Computed values

| compound | symmetry | case | method | share of κ_lat due to interband phonon tunnelling at 300 K (r2SCAN, Boltzmann equation, mass substitution on one element) [%] | four-phonon contribution to the total scattering rate of heat-carrying phonons at 300 K with one element's mass modified (BTE, r2SCAN) [%] | mean free path above which phonons carry half of the heat at 300 K (Boltzmann transport equation, r²SCAN, altered mass for one element) [nm] | r2SCAN phonon thermal conductivity in the a direction at 300 K from Boltzmann transport theory with one element's mass artificially altered [W/m-K] | phonon thermal conductivity along the b axis at T = 300 K from r²SCAN Boltzmann transport calculations with the mass of one atomic species modified [W/m-K] | r²SCAN Boltzmann transport lattice thermal conductivity κ_lat along c at 300 K with an artificial mass for one element [W/m-K] |
|---|---|---|---|---|---|---|---|---|---|
| ordered Mg0.75Cd0.25Se | P-43m | temperature: 300, grain: 20, mass of: Mg, mass: 112.4 | Boltzmann equation in r²SCAN+rVV10, with Mg's mass set to 112.4 | 1.33 | 19.6 | 177.2 | 10.28 | 10.28 | 10.28 |
| zinc-blende AlAs | F-43m | temperature: 300, mass of: As, mass: 31.0 | Boltzmann equation in r²SCAN, with As's mass set to 31 | 0.00 | 9.0 | 253.5 | 90.53 | 90.53 | 90.53 |
| GaAl2N3 | Cmc21 | temperature: 300, mass of: N, mass: 5.4 | Boltzmann equation in r²SCAN, with N's mass set to 5.4 | 0.06 | 1.4 | 956.7 | 159.04 | 163.31 | 174.82 |
| chalcopyrite BeGeAs2 | - | temperature: 300, mass of: Be, mass: 112.4 | Boltzmann equation in r²SCAN+rVV10, with Be's mass set to 112.4 | 0.72 | 6.5 | 459.3 | 29.35 | 29.35 | 28.07 |